Simulation summary

When the (0001) surface of hexagonal Mn5Si3 in P63/mcm is calculated with r2SCAN meta-GGA, the surface energy γ is 1.7 J/m^2. When CuAgSe2 in P2_1/c is calculated with HSE06 hybrid DFT, the calculated minimum vertical gap between the valence and conduction bands is 1.17 eV and the calculated SOC-corrected band gap is 0.80 eV. When CuGe12Si16P3 in P1 is calculated with HSE06 with spin-orbit coupling where it matters, at 300 K, the valence-band DOS effective mass md* from HSE06 is 0.75 m_e. When Cu3Mg2O5 in Cmmm is calculated with r2SCAN+U with independent particles and r2SCAN+U's gap, the ε∞ (IPA) is 6.76, the α at λ = 589 nm is 35.25 per μm and the maximum theoretical power conversion efficiency (PCE) of a solar absorber layer 30 nm thick is 13.9 %. We ran derived from AMSET without the carriers' screening of phonons (r2SCAN's bands fitted to HSE06's, with spin-orbit coupling), and from the phonons' Boltzmann equation (r2SCAN) on monoclinic Cu2SiS3 in Cc and found that its maximum n-type thermoelectric figure of merit at 600 K (κL scaled from 300 K) is 0.152. We ran r2SCAN meta-GGA on ScCuSrTe3 in Cmcm and found that its density ρ is 5.71 g/cc, its energy relative to competing phases is -3 meV/atom and its atomisation energy per atom is 4.06 eV per atom. We ran r2SCAN meta-GGA on a (301)-oriented surface of Sn2Mg4Ca in P4_2/mnm and found that its surface energy γ is 0.7 J/m^2. We ran r2SCAN meta-GGA on Heusler Pd2MnAl in Fm-3m and found that its ratio of the second-largest to the largest principal plasma energy is 1, its flat-surface solar absorptance is 32 %, its visible light transmittance of a film 10 nm thick is 46 %, its −ε1/ε2 at 633 nm is 0.77, its reflectivity R(λ = 633 nm) is 58 % and its reflectance contrast between polarisations at 633 nm is 0 points.